PBEsol ΔSCF on r2SCAN+rVV10 geometries run on HfO2(-111) (monoclinic, fluorinated, F coverage 18.3 nm⁻²), N atom (bonded to H, C and Si; one of 2 alike) of intact adsorbed SiH2(NHtBu)2, surface concentration Γ = 0.76 nm⁻² (remark: its lab check passed, but had no case like this; the surface is metastable, as it has a lower form; a bond of the surface opens) finished: core-level N 1s binding energy (from the vacuum level of the adsorbate-free surface, calibrated to one measured line) = 403.72 eV
PBEsol run on Q³ α-cristobalite SiO2(101) surface (4.9 SiOH nm⁻²), band of the Mo-O stretch of O bonded to Mo (one mode per cell) at the reacting site after the step O-MoOCl3* + H2O → O-MoOCl2(OH)* + HCl (earlier: MoOCl4 binds at O-H and loses Cl as HCl), 1.6 nm² per periodic cell (remark: the product may have lower forms) finished: mean length of the stretching bonds = 1.662 Å